Calculated properties

isolated slab with 8 metal-atom layers built from bulk ferroelectric Pca21 Hf0.5Zr0.5O2 in the (011) orientation, c-axis polarization, plane-by-plane Hf/Zr alternation, top and bottom each with 3 NH in place of O per 37 Å² cell by r²SCAN+rVV10 (remark: not checked against measurements; it may have no barrier to the lower form; sensitive to the arrangement of H; only metastable; the k-mesh can miss a band edge) => electron affinity (from the bulk band edge, polarization's negative face) 1.05 eV